{"formula": "CrS2", "sg": "R3m", "case": "sheet, 1 layer", "xc": "LDA", "average electron effective mass [m₀]": 0.87}
{"formula": "Mg14MnBi", "sg": "P-6m2", "xc": "GGA-PBEsol", "density of states within about 0.4 eV of the Fermi energy [states/eV per atom]": 0.489, "near-EF spin polarization [%]": -21.47, "max. atomic spin moment ms [Bohr magnetons]": 3.784}
{"formula": "Ru2CoNi2Al3(11-20) surface", "sg": "R3m", "case": "slab thickness = 10.2 Å", "xc": "HSE06", "WF [eV]": 4.77}
{"formula": "CaCdI4", "sg": "C2/m", "case": "Te-for-I substitution (next to 1 Ca and 2 Cd), site fraction 1/24", "xc": "HSE06+D3(BJ)", "calculated maximum gap around the Fermi energy [eV]": 1.660, "calculated ε(lowest unoccupied) − ε(highest occupied) [eV]": 1.234, "total magnetic moment per cell [Bohr magnetons]": 1, "max. atomic spin moment ms [Bohr magnetons]": 0.539}
{"formula": "Ca4PbTe5(100) surface", "sg": "I4/mmm", "case": "slab thickness = 9.0 Å", "xc": "r²SCAN+rVV10", "calculated minimum direct band gap [eV]": 1.546}
{"formula": "Sc2ZrZn", "sg": "P4/mmm", "xc": "HISS", "remark": "doubtful", "average band velocity magnitude at EF [10⁵ m/s]": 3.152}
{"formula": "Cd4ZnS4Se", "sg": "Imm2", "case": "In-for-Cd substitution (site 4 of 4), site fraction 1/12", "xc": "r²SCAN", "calculated maximum gap around the Fermi energy [eV]": 1.252, "calculated ε(lowest unoccupied) − ε(highest occupied) [eV]": 0.000}
{"formula": "AgSnBi(100) surface", "sg": "I4mm", "case": "slab thickness = 5.0 Å", "xc": "HISS", "remark": "doubtful: it includes the strain energy of another functional's geometry", "surface energy per unit area [J/m^2]": 0.44}
{"formula": "TaWMo5", "sg": "I4mm", "case": "Hf-for-Mo substitution (site 1 of 5), site fraction 1/25", "xc": "r²SCAN", "a-axis length [Å]": 3.178, "lattice parameter c [Å]": 22.31, "⟨d⟩ from the doped site to its 8 NNs [Å]": 2.807, "relative variation of the volume per atom [%]": 0.784}
{"formula": "AgCu2BiF8", "sg": "I422", "case": "neutral Ag-on-Cu antisite, 24-site supercell", "xc": "r²SCAN", "max. atomic spin moment ms [Bohr magnetons]": 0.763}
{"formula": "Li2NiO3", "sg": "C2/m", "case": "(010) surface, 8.4 Å film", "xc": "GGA-PBEsol", "calculated band gap Eg [eV]": 0.00}
{"formula": "Ni2Pt2Al3Si5", "sg": "Fmm2", "xc": "LDA", "remark": "doubtful", "density of states within about 0.4 eV of the Fermi energy [states/eV per atom]": 0.257}
{"formula": "CrIrGa2", "sg": "Fm-3m", "xc": "PBEsol+DMFT", "largest paramagnetic-state d-shell local moment at long times [Bohr magnetons]": 3.060, "largest instantaneous d-shell magnetic moment [Bohr magnetons]": 3.381}
{"formula": "TiAu9(010) surface", "sg": "C2/m", "case": "slab thickness = 4.0 Å", "xc": "GGA-PBEsol", "calculated band gap Eg [eV]": 0.00}
{"formula": "LaPdGa5", "sg": "P4/mmm", "xc": "GGA-PBEsol", "density of states within about 0.4 eV of the Fermi energy [states/eV per atom]": 0.416}
{"formula": "NaZrS2(11-20) surface", "sg": "R-3m", "case": "slab thickness = 9.1 Å", "xc": "r²SCAN+SOC", "surface energy per unit area [J/m^2]": 0.76}
{"formula": "ordered Zr0.375Ti0.625N", "sg": "F222", "xc": "r²SCAN+rVV10", "density of states within about 0.4 eV of the Fermi energy [states/eV per atom]": 0.417}
{"formula": "Y4CuIn(010) surface", "sg": "P21/m", "case": "slab thickness = 3.5 Å", "xc": "GGA-PBEsol", "surface energy per unit area [J/m^2]": 1.20}
{"formula": "SrMgAg5", "case": "(100) slab, around 7 angstroms thick, outermost silver swapped out for gold", "xc": "HSE06", "WF [eV]": 4.10}
{"formula": "CdSnZn2Te4(100) surface", "sg": "I-4", "case": "slab thickness = 9.8 Å", "xc": "GGA-PBEsol", "surface energy per unit area [J/m^2]": 0.31}
{"formula": "Ta2VO6", "sg": "C2/m", "case": "S substituting for O (next to 1 Ta), 1 in 24", "xc": "LDA", "total magnetic moment per cell [Bohr magnetons]": 12, "max. atomic spin moment ms [Bohr magnetons]": 2.712}
{"formula": "InAl2P2Sb", "sg": "I-4m2", "xc": "r²SCAN", "directionally averaged hole effective mass (harmonic mean) [m₀]": 0.243}
{"formula": "ZrIrAs", "sg": "P-6m2", "case": "(11-20) surface, 4.3 Å film", "xc": "GGA-PBEsol", "density of states within about 0.2 eV of the Fermi energy [states/eV per atom]": 0.633}
{"formula": "BaPb2F5I", "sg": "P4/nmm", "xc": "HISS", "calculated band gap Eg [eV]": 4.35}
{"formula": "CaCrF5", "sg": "C2/c", "xc": "MS0", "max. atomic spin moment ms [Bohr magnetons]": 2.819}
{"formula": "MoIr", "sg": "P4/mmm", "case": "(110) surface, 9.7 Å film", "xc": "LDA (VWN)", "remark": "doubtful: it includes the strain energy of another functional's geometry", "surface energy per unit area [J/m^2]": 3.69}
{"formula": "BaMg6Zn4", "sg": "P-6m2", "xc": "HSE06", "calculated band gap Eg [eV]": 0.00}
{"formula": "Sc2ZrS3", "sg": "P63/mmc", "case": "neutral S monovacancy (next to 6 Sc), 36-site supercell", "xc": "HSE06", "density of states within about 0.4 eV of the Fermi energy [states/eV per atom]": 0.333}
{"formula": "InTeS(110) surface", "sg": "Cmcm", "case": "slab thickness = 11.3 Å", "xc": "GGA-PBEsol", "calculated band gap Eg [eV]": 0.00}
{"formula": "MgZn3Sn2O8", "sg": "C2/m", "case": "neutral Zn monovacancy (6-fold site), 28-site supercell, all Δμ = 0 relative to the elemental phases", "xc": "r²SCAN+D3(BJ)-ATM", "formation energy E_f [eV]": 6.27}
{"formula": "Zr4TaNbSi4", "sg": "P4/m", "xc": "GGA-PBEsol", "polycrystalline P-wave velocity [km/s]": 6.616, "polycrystalline transverse sound velocity [km/s]": 3.955, "Debye temperature ΘD from the average sound velocity [K]": 503.9}
{"formula": "CoNi4(001) surface", "sg": "I4/m", "case": "slab thickness = 3.5 Å", "xc": "PBEsol+SOC", "remark": "doubtful: it includes the strain energy of another functional's geometry", "surface energy per unit area [J/m^2]": 2.64}